Simulation summary

When Cs2Po2O5 (Amm2) is calculated with HSE06 with spin-orbit coupling, the Rashba parameter at the valence band maximum (HSE06) is 1.14 eV Å, the overall single-axis fraction of the CBM spin texture (HSE06) is 83 %, the offset of the smallest direct gap above the band gap from the HSE06 hybrid functional with spin-orbit interaction is 0.01 eV, the overall proportion of VBM spin polarization along one axis from HSE06 is 61 % and the valence-band-edge valley splitting calculated with HSE06 is 0.000 meV.

When Pb2CdWO6 (R3) is calculated with HSE06 with spin-orbit coupling, the Rashba parameter at the valence band maximum (HSE06) is 0.16 eV Å, the overall single-axis fraction of the CBM spin texture (HSE06) is 38 %, the offset of the smallest direct gap above the band gap from the HSE06 hybrid functional with spin-orbit interaction is 0.01 eV, the overall proportion of VBM spin polarization along one axis from HSE06 is 38 % and the valence-band-edge valley splitting calculated with HSE06 is 0.000 meV.